formula	space group	method	result
CaSnO$_{3}$	No. 63	r²SCAN shifted to the HSE06 gap	refractive index at 589 nm (along a) 1.99; refractive index at 589 nm (along b) 1.96; refractive index at 589 nm (along c) 1.92
Sr$_{2}$MgNpS$_{5}$	No. 36	r²SCAN shifted to the HSE06 gap	refractive index at 589 nm (along a) 2.43; refractive index at 589 nm (along b) 2.45; refractive index at 589 nm (along c) 2.33
Ag$_{14}$Sn$_{2}$Te$_{9}$	No. 2	r²SCAN+rVV10 shifted to the HSE06 gap	refractive index at 589 nm (at 45° from a) 3.89; refractive index at 589 nm (at 40° from c) 3.99; refractive index at 589 nm (at 39° from b) 4.74
CsCuPSe$_{3}$	No. 14	r²SCAN+rVV10 shifted to the HSE06 gap	refractive index at 589 nm (at 29° from c) 2.41; refractive index at 589 nm (along b) 2.52; refractive index at 589 nm (at 41° from a) 2.70
C16H20MnN8O6	P-1	r²SCAN+rVV10 shifted to the HSE06 gap	refractive index at 589 nm (at 37° from c) 1.46; refractive index at 589 nm (at 41° from a) 1.68; refractive index at 589 nm (at 25° from b) 1.83
K$_{2}$Cd$_{2}$Te$_{2}$S	No. 12	r²SCAN+rVV10 shifted to the HSE06 gap	refractive index at 589 nm (at 5° from c) 2.50; refractive index at 589 nm (nearly perpendicular to the bc plane) 2.58; refractive index at 589 nm (along b) 2.67
C34H30N4O2	P-1	r²SCAN+rVV10 shifted to the HSE06 gap	refractive index at 589 nm (at 28° from b) 1.75; refractive index at 589 nm (at 25° from c) 1.88; refractive index at 589 nm (at 30° from a) 1.91
RbLi3S2	C2/m	r²SCAN shifted to the HSE06 gap	refractive index at 589 nm (along b) 1.94; refractive index at 589 nm (nearly perpendicular to the bc plane) 1.94; refractive index at 589 nm (at 3° from c) 1.96